DFT results

crystal, space group, functional, result
monoclinic Sr8PN2, C2/m, r²SCAN+rVV10, resistivity times mean free path along worst axis 202 ×10⁻¹⁶ Ω m²; spin polarisation of current 50 %
tetragonal In3Sn4, I4/mmm, DFT (r2SCAN), resistivity times mean free path along worst axis 10.4 ×10⁻¹⁶ Ω m²
orthorhombic BaSrAgZn, Amm2, DFT (r2SCAN), resistivity times mean free path along worst axis 39.0 ×10⁻¹⁶ Ω m²
monoclinic Mg2Pd3Au4, C2/m, DFT (r2SCAN), resistivity times mean free path along worst axis 13.9 ×10⁻¹⁶ Ω m²
tetragonal NiPd2Zn, I4/mmm, DFT (r2SCAN), resistivity times mean free path along worst axis 10.4 ×10⁻¹⁶ Ω m²; spin polarisation of current 63 %
orthorhombic MnTa2Se5, Cmcm, r²SCAN+rVV10, resistivity times mean free path along worst axis 305 ×10⁻¹⁶ Ω m²; spin polarisation of current -6 %
orthorhombic MnCu5Zn6, Immm, DFT (r2SCAN), resistivity times mean free path along worst axis 11.1 ×10⁻¹⁶ Ω m²; spin polarisation of current 54 %
rhombohedral CaZrAs2, R3m, DFT (r2SCAN), resistivity times mean free path along worst axis 61.0 ×10⁻¹⁶ Ω m²
orthorhombic NdNiGe2, Cmcm, DFT (r2SCAN), resistivity times mean free path along worst axis 23.3 ×10⁻¹⁶ Ω m²
Zr2FeGa8, P4/mmm, DFT (r2SCAN), resistivity times mean free path along worst axis 17.5 ×10⁻¹⁶ Ω m²
tetragonal SrAl12, I4/mmm, DFT (r2SCAN), resistivity times mean free path along worst axis 10.2 ×10⁻¹⁶ Ω m²
monoclinic AgCuSe4, P2/c, DFT (r2SCAN), resistivity times mean free path along worst axis 302 ×10⁻¹⁶ Ω m²
tetragonal Ca2Pd6As2P3, I4/mmm, DFT (r2SCAN), resistivity times mean free path along worst axis 20.9 ×10⁻¹⁶ Ω m²
orthorhombic MgRhSi3, Imm2, DFT (r2SCAN), resistivity times mean free path along worst axis 24.9 ×10⁻¹⁶ Ω m²
monoclinic Sc2FeSn2, C2/m, DFT (r2SCAN), resistivity times mean free path along worst axis 127 ×10⁻¹⁶ Ω m²
CaGd2Cu2Al7, R-3m, DFT (r2SCAN), resistivity times mean free path along worst axis 47.2 ×10⁻¹⁶ Ω m²
LaNiAu2, Cmcm, DFT (r2SCAN), resistivity times mean free path along worst axis 30.4 ×10⁻¹⁶ Ω m²
Ta5VW4, P4/mmm, DFT (r2SCAN), resistivity times mean free path along worst axis 17.4 ×10⁻¹⁶ Ω m²
hexagonal SrRh2Zn3, P6/mmm, DFT (r2SCAN), resistivity times mean free path along worst axis 37.4 ×10⁻¹⁶ Ω m²
NpB4, P4/mbm, DFT (r2SCAN), resistivity times mean free path along worst axis 37.2 ×10⁻¹⁶ Ω m²
orthorhombic Ba3Zn8, Immm, DFT (r2SCAN), resistivity times mean free path along worst axis 28.0 ×10⁻¹⁶ Ω m²
tetragonal Ta2Ni9Ga, P4/mmm, DFT (r2SCAN), resistivity times mean free path along worst axis 54.1 ×10⁻¹⁶ Ω m²
orthorhombic YPdZn4, Cmcm, DFT (r2SCAN), resistivity times mean free path along worst axis 16.5 ×10⁻¹⁶ Ω m²
tetragonal CaMg4Sn2, P4_2/mnm, DFT (r2SCAN), resistivity times mean free path along worst axis 32.7 ×10⁻¹⁶ Ω m²